First-principles data

vdW-DF-cx run on GaAl3Sb4 [Pm], Pb substituting for Ga, 1 in 4 (remark: doubtful: it includes the strain energy of another functional's geometry) finished: substitution energy E_sub = 1.16 eV
PBEsol run on Ca3SiO [No. 74], platinum at the calcium position (11-fold site), 1 in 18 finished: substitution energy E_sub = 1.40 eV
LDA run on AgCuHgGeS4 [No. 82], zinc at the copper position, 1 in 4 (remark: doubtful: it includes the strain energy of another functional's geometry) finished: substitution energy E_sub = 0.12 eV
HSE06 run on Zr6NbMoC8 [No. 12], phosphorus at the carbon position (site 2 of 4), 1 in 24 (remark: doubtful: it includes the strain energy of another functional's geometry) finished: substitution energy E_sub = -0.01 eV
r2SCAN+rVV10+SOC run on Ge [No. 96], cadmium substitutional (site 1 of 2), 1 in 48 (remark: doubtful: it includes the strain energy of another functional's geometry) finished: substitution energy E_sub = 1.60 eV
HSE06 run on stannite Cu2ZnGeSe4 [No. 121], hafnium at the copper position, 1 in 8 (remark: doubtful: it includes the strain energy of another functional's geometry) finished: substitution energy E_sub = 0.82 eV
PBEsol run on TiS2 [No. 141], tellurium at the titanium position, 1 in 8 finished: substitution energy E_sub = 4.24 eV
PBEsol run on Sr2PtZn [No. 38], mercury at the zinc position, 1 in 6 finished: substitution energy E_sub = -0.37 eV
PBEsol run on Ta3B2 [No. 127], chlorine at the boron position, 1 in 12 finished: substitution energy E_sub = 3.67 eV
r2SCAN+SOC run on Mg3Nb6O11 [P-3m1], Sr substituting for Mg (4-fold site), 1 in 6 (remark: doubtful: it includes the strain energy of another functional's geometry) finished: substitution energy E_sub = 0.52 eV
r²SCAN run on In2AlN2As [No. 44], germanium at the indium position, 1 in 10 finished: substitution energy E_sub = 1.27 eV
r²SCAN run on Ge7Si7C2 [No. 1], oxygen at the carbon position (next to 4 Si), 1 in 4 finished: substitution energy E_sub = -3.48 eV
HSE06 run on Ti3Ni2Au3 [No. 189], hafnium at the titanium position, 1 in 9 (remark: doubtful: it includes the strain energy of another functional's geometry) finished: substitution energy E_sub = -0.32 eV
r2SCAN+rVV10 run on LaYSiO5 [No. 7], indium at the silicon position (site 1 of 2), 1 in 4 finished: substitution energy E_sub = 7.50 eV
r²SCAN run on CaZn3Ga [No. 107], indium at the gallium position, 1 in 5 finished: substitution energy E_sub = 0.35 eV
PBEsol run on rock-salt InP [Fm-3m], Pt substituting for In, 1 in 16 finished: substitution energy E_sub = -1.05 eV
HSE06 run on Nb3Co [Pm-3n], Ir substituting for Co, 1 in 8 finished: substitution energy E_sub = -2.62 eV
r²SCAN run on super-Cmcm InSb, selenium at the antimony position (6-fold site), 1 in 12 (remark: doubtful: this method may have relaxed the cell to another structure than the given one) finished: substitution energy E_sub = -0.93 eV
SG4 run on CsCl-type RhIn, silicon at the rhodium position, 1 in 16 finished: substitution energy E_sub = 2.29 eV
PBEsol run on WSnO4 [P213], Ga substituting for Sn, 1 in 4 finished: substitution energy E_sub = 1.15 eV
PET-OMat-S+D3(BJ) (machine-learned potential) run on CsRb4I5 [R-3m], Tl substituting for Rb (site 2 of 2), 1 in 12 finished: substitution energy E_sub = 1.79 eV
rev-vdW-DF2 run on Na2Li2CaBi2 [No. 166], tin at the bismuth position, 1 in 8 (remark: doubtful: it includes the strain energy of another functional's geometry) finished: substitution energy E_sub = 0.97 eV
r2SCAN+rVV10 run on skutterudite RhP3, ruthenium at the rhodium position, 1 in 8 finished: substitution energy E_sub = 0.35 eV
PBEsol run on YAlN2 [No. 115], germanium at the aluminum position, 1 in 8 finished: substitution energy E_sub = 2.85 eV
HSE06 run on Cr23C6 [Fm-3m], Fe substituting for Cr (12-fold site), 1 in 23 finished: substitution energy E_sub = -0.26 eV
PBEsol run on Ga6N4PAs [No. 156], iron at the gallium position (site 5 of 6), 1 in 18 finished: substitution energy E_sub = 1.41 eV
r2SCAN-L run on YbPdTl [P31m], Ga substituting for Tl, 1 in 9 (remark: doubtful: it includes the strain energy of another functional's geometry) finished: substitution energy E_sub = -0.52 eV
PBEsol run on Ra2Si [No. 225], germanium at the silicon position, 1 in 8 finished: substitution energy E_sub = -0.51 eV
HSE06 run on Ti5Nb3CN7 [No. 8], tungsten at the niobium position (site 2 of 2), 1 in 6 finished: substitution energy E_sub = 2.04 eV
r²SCAN run on ZrNi8Zn3 [No. 156], cadmium at the zinc position (next to 12 Ni, 1 Zn and 3 Zr), 1 in 9 finished: substitution energy E_sub = 0.31 eV
PET-MAD-S 1.6 (machine-learned potential) run on Ba5Sr2Ca5 [No. 12], lanthanum at the strontium position, 1 in 6 finished: substitution energy E_sub = 0.50 eV
HSE06 run on SrZn3 [No. 12], aluminum at the zinc position (site 3 of 3), 1 in 27 finished: substitution energy E_sub = -0.16 eV